{"formula": "interstitial O atom in the vicinity of the a-HfO2/a-InGaZn4O7 interface", "case": "distance to interface 1 = 2.4 Å, in a-HfO2, local coordination 3 Hf + 1 O at q = +2, 4 Hf at q = -2", "xc": "HISS", "remark": "one site in one model; includes a wider rearrangement of the stack; the defect moves or rebonds away from this site; not converged with the cell's size; the same calculation in HSE06 missed its lab check", "Fermi level above the amorphous InGaZn4O7 VBM at which charge states 0 and -2 have equal formation energy [eV]": 2.73}
{"formula": "interstitial O atom in the vicinity of the a-Al2O3/a-InGaZn4O7 interface", "case": "distance to interface 1 = 0.1 Å, in a-Al2O3, CN(O) = 2 at q = +2, CN(Al) = 2 and CN(Zn) = 3 at q = -2", "xc": "r2SCAN", "remark": "one site in one model; one charge is only metastable; the glass itself may hold the carrier; not converged with the cell's size; its depth differs with its charge; the same calculation in HSE06 missed its lab check", "Fermi level above the amorphous InGaZn4O7 VBM at which charge states +1 and 0 have equal formation energy [eV]": -0.09}